Calculated properties

NiZnTe in F-43m, no. 216 was studied in PBEsol, where its elastic constant C44 equals 36.28 GPa, its Poisson's ratio (Hill average) equals 0.357, its longitudinal speed of sound in a polycrystal equals 4.285 km/s, its transverse speed of sound in a polycrystal equals 2.021 km/s and its elastic Debye temperature equals 261.7 K.
Within LAK, L12 Fe3Ge (under biaxial strain of -1.6% in the (001) plane) is found to have a calculated band gap of 0.00 eV.
Within revTPSS, RbCrS2 in R3m, no. 160 (remark: doubtful: it includes the strain energy of another functional's geometry) is found to have a formation energy of -0.94 eV/atom.
LaAlSeS in Pm (-0.8% biaxial strain in the (001) plane) was studied in rSCAN, where its volume equals 23.6 Å³/atom.
InAl3P2Sb2 in Cmm2 was studied in evGW@r2SCAN, where its calculated band gap equals 1.24 eV.
Within HSE06, MoNi6Zn in P4/mmm, no. 123 is found to have a calculated band gap of 0.00 eV.
SbRuO3 in R3c, no. 161 (keeping the SbCrO3 lattice) was studied in CHGNet 0.3.0 (machine-learned potential), where its highest zone-centre vibration of the computed cell equals 429.8 cm⁻¹.
Within PET-OMAD-S (machine-learned potential), PdNiGe in P4/nmm, no. 129 (under biaxial strain of +0.75% in the (110) plane) is found to have an energy relative to the unstrained cell of 1.396 meV/atom and a mean in-plane stress, positive in tension of 2.248 GPa.